First-principles data

crystal, space group, system, theory, remark, result, experiment
La2RhCuGe4, Amm2, -, AM05, -, N(E) within ~0.2 eV of EF 0.391 states/eV per atom, -
Mg2PdSr, Cmcm, in the unit cell of SrMg2Cu, LDA, "doubtful: the k-mesh, or the interpolation on it, may be too coarse", N(E) within ~0.2 eV of EF 0.626 states/eV per atom, -
CuIr7, Fm-3m, -2% equibiaxial strain in (001), LDA, "doubtful: the average over energy may be far from the value at the Fermi level itself, and can even change the other way", N(E) within ~0.2 eV of EF 1.278 states/eV per atom, -
Ru2TaZr, P4/mmm, +1.2% axial strain in the [100] direction, SCAN+rVV10, -, N(E) within ~0.2 eV of EF 0.829 states/eV per atom; avg. Fermi velocity vF 3.371 10⁵ m/s; ΔE vs. the undeformed cell 4.134 meV atom⁻¹; uniaxial normal stress (compression negative) 3.437 GPa, -
HfMnCoRh, F-43m, -, PBEsol+SOC, -, N(E) within ~0.2 eV of EF 0.505 states/eV per atom; maximum local spin moment 3.587 μB; magnitude of the largest atomic orbital magnetic moment 0.053 μB, -
N5Sb3V, Cm, -, LDA, -, N(E) within ~0.2 eV of EF 0.254 states/eV per atom, -
Co2Ge2Ni, Pmma, -, PBEsol, -, N(E) within ~0.2 eV of EF 0.698 states/eV per atom, -
AuNb6Ni, Pm-3, -, PBEsol, -, N(E) within ~0.2 eV of EF 1.291 states/eV per atom; GH 81.10 GPa; VRH Young's modulus 214.2 GPa; C11 372.0 GPa; C12 112.3 GPa; C44 58.62 GPa, -
Pt6TiY, P4/mmm, shear strain of +2.25% between the [110] and [001] directions, v2-sregTM, -, N(E) within ~0.2 eV of EF 0.474 states/eV per atom, -
GeMn3, P63/mmc, +0.8% axial strain in the [1-100] direction, PBEsol, -, N(E) within ~0.2 eV of EF 1.254 states/eV per atom; spin polarisation near the Fermi level 50.58 %; maximum local spin moment 1.457 μB; ΔE vs. the undeformed cell 0.454 meV atom⁻¹; uniaxial normal stress (compression negative) 1.744 GPa, "unstrained GeMn3 (hexagonal, P63/mmc): ordered moment 2 μB (for Mn, neutron diffraction)"
CoNi2Si3V3, P3m1, -, PBEsol, -, N(E) within ~0.2 eV of EF 0.862 states/eV per atom, -
Mo3Si2, P4/mbm, -, r2SCAN, -, N(E) within ~0.2 eV of EF 0.593 states/eV per atom; GH 99.17 GPa; VRH Young's modulus 261.9 GPa; C11 341.3 GPa; C12 224.1 GPa; C13 183.8 GPa, -